r2SCAN+SOC predicts that MnPt₉Au₂ (P4/mmm) has a density of states within about 0.4 eV of the Fermi energy of 0.828 states/eV per atom, a largest local magnetic moment (spin contribution) of 3.990 Bohr magnetons and a magnitude of the largest atomic orbital magnetic moment of 0.019 Bohr magnetons.
DFT-r2SCAN gives Ni₅Al (Pmmn) a density of states within about 0.4 eV of the Fermi energy of 0.942 states/eV per atom, a spin polarization near EF of -52.95 %, a shear modulus (VRH average) of 94.50 GPa, an E_VRH of 245.6 GPa, a largest local magnetic moment (spin contribution) of 0.482 Bohr magnetons and a VRH Poisson's ratio of 0.299.
vdW-DF-cx gives La9Ru2Sn3 (P-3m1) a density of states within about 0.4 eV of the Fermi energy of 0.830 states/eV per atom.
DFT-PBEsol gives Ta₃O₈ (Pmma) (-1.5% uniaxial strain along [010]) a density of states within about 0.4 eV of the Fermi energy of 0.420 states/eV per atom, an elastic strain energy of 5.103 meV per atom and an axial stress under uniaxial loading (tensile positive) of -7.915 GPa.
WC predicts that Cu₂SnTe₃ (Cc) (P1 order) has a density of states within about 0.4 eV of the Fermi energy of 0.281 states/eV per atom.
DFT-r2SCAN predicts that ZrAuPb (Pnma) has a density of states within about 0.4 eV of the Fermi energy of 0.433 states/eV per atom.
rVV10 predicts that W₃VS₆Se₂ (P3m1) has a density of states within about 0.4 eV of the Fermi energy of 0.143 states/eV per atom, a spin polarization near EF of -27.67 % and a largest local magnetic moment (spin contribution) of 0.716 Bohr magnetons.
DFT-r2SCAN predicts that Pt₃Ni₄ (Immm) (spins alternating (110) planes) has a density of states within about 0.4 eV of the Fermi energy of 1.346 states/eV per atom, a largest local magnetic moment (spin contribution) of 0.879 Bohr magnetons and an E − E(FM start) of 86.69 meV per Ni atom.